compound & symmetry & case & method & remark & isotropic hyperfine interaction with the ²⁹Si nucleus [MHz] & anisotropic ²⁹Si hyperfine constant b (A∥ = a + 2b) [MHz] \\
\hline
diamond cubic Si & Fd-3m & Ge on Si's site next to interstitial Si, charge +1, spin 1/2, about Cs symmetry, nucleus: Si with 6 Si at 2.41 to 2.53 Å, part of the defect and with the most spin & HSE06 & this charge is never the stable one; the isotropic part lacks core polarization & -76.1 & -29.6 \\
4H-silicon carbide & - & Ti-on-Si substitution paired with a Si vacancy (Ti_Si–V_Si), 4H polytype, charge -2, spin 1, on the hexagonal site of Si and the quasi-cubic site of Si, about Cs symmetry, nucleus: Si with 4 C at 1.83 to 1.91 Å, 1.83 Å from the atom with the most spin, mean of 2 alike, the highest in isotropic coupling's size of 3 such & DD-PBE0 on HSE06 geometries & the isotropic part lacks core polarization & 11.8 & 0.09 \\
zinc blende SiGe & - & H at an interstitial site paired with O at an interstitial site (H_i–O_i), an ordered alloy, charge 0, spin 1/2, about Cs symmetry, nucleus: Si with 4 Ge at 2.40 Å, 5.98 Å from the atom with the most spin & r2SCAN on HSE06 geometries & this charge is never the stable one; the isotropic part lacks core polarization & -27.5 & -2.79 \\
beta-silicon nitride & P63/m & C at an interstitial site (C_i), charge 0, spin 1, about Cs symmetry, nucleus: Si with 4 N at 1.72 to 1.74 Å, 3.3 Å from the atom with the most spin, mean of 2 alike & HSE06 & the isotropic part lacks core polarization & -3.08 & -0.47 \\
α-quartz SiO2 & P3221 & C on O's site next to N on O's site, charge 0, spin 1/2, about C1 symmetry, nucleus: Si with 3 O at 1.61 to 1.63 Å and 1 N at 1.76 Å, 2.94 Å from the atom with the most spin & PBEsol on HSE06 geometries & the isotropic part lacks core polarization & -9.44 & -2.44 \\
Si2N2O & Cmc21 & Al on Si's site, charge +1, spin 1, about C1 symmetry, nucleus: Si with 1 O at 1.60 Å and 3 N at 1.70 to 1.77 Å, 1.77 Å from the atom with the most spin & r2SCAN on HSE06 geometries & the isotropic part lacks core polarization & 12.0 & 0.26 \\